When O(N) in C₄Hf₃NZr₂ (space group R-3m) (1 of 4 replaced) is calculated with r²SCAN, the density of states within about 0.4 eV of the Fermi level is 0.185 states/eV per atom.
When Pd substituting for Cu in Cu2GeTe3 (space group Cm) (1 in 10) is calculated with HISS, the density of states within about 0.4 eV of the Fermi level is 0.170 states/eV per atom.
When Nb₄SiZn (space group P4/mcc) is calculated with r2SCAN+D3(BJ), the density of states within about 0.4 eV of the Fermi level is 0.658 states/eV per atom.
When TaSn4S7Se3 (space group P3m1) is calculated with r2SCAN+SOC, the density of states within about 0.4 eV of the Fermi level is 0.170 states/eV per atom.
We ran SCAN+rVV10 on a neutral Sc-on-Sn antisite in Sc3SnCN (space group P-3m1) (36-atom cell) (remark: doubtful: the average over energy may be far from the value at the Fermi level itself, and can even change the other way) and found that its density of states within about 0.4 eV of the Fermi level is 0.396 states/eV per atom.
We ran HSE06 on AuCo₂S₄ (space group I4₁/amd) and found that its density of states within about 0.4 eV of the Fermi level is 0.289 states/eV per atom.
We ran mTASK on GePd₄Se₈ (space group R-3m) and found that its density of states within about 0.4 eV of the Fermi level is 0.448 states/eV per atom.
We ran r2SCAN+SOC on V(Pd)⁰ (next to 8 Pd and 4 Ta) in BiPd₆Ta (space group P4/mmm) (32-atom supercell) and found that its density of states within about 0.4 eV of the Fermi level is 0.497 states/eV per atom.